We ran r2SCAN on Al diffusion along the Σ17 (530)[001] symmetric tilt grain boundary in bcc Mo (remark: this method missed its lab check) and found that its Al_Mo–V_Mo pair migration barrier along [001] is 1.63 eV, its Al_Mo–V_Mo pair migration barrier along [3-50] is 1.66 eV and its activation energy for migration of the Al interstitial or interstitialcy along [001] is 1.43 eV.